Calculated properties

formula, symmetry, theory, E_f [eV/atom]
F6SrTh, Fm-3m, DFT-PBEsol, -4.00
Ba2AlSi3, Imm2, optB88-vdW, -0.35